Simulation summary

r²SCAN run on AgAlCdTe3 [Cm] finished: me* = 0.13 m₀
LDA run on MoTe2 [P-6m2], 2D sheet, 4 monolayers (remark: doubtful) finished: me* = 0.54 m₀
r²SCAN+rVV10 run on GaB5N6 [P-62m] finished: me* = 0.98 m₀
GGA-PBEsol run on BaLi2Sb2Sr [P-3m1] finished: me* = 0.35 m₀
OFR2 run on Pb3SSe2 [P21/m] (remark: doubtful) finished: me* = 0.15 m₀
rVV10 run on S4TeZr [C2/m], 2D sheet, 2 monolayers (remark: doubtful) finished: me* = 0.22 m₀
GGA-PBEsol run on MgO6Sn4Zn [Pm] finished: me* = 0.37 m₀
GGA-PBEsol run on MoO6W [Pm] (remark: doubtful) finished: me* = 0.78 m₀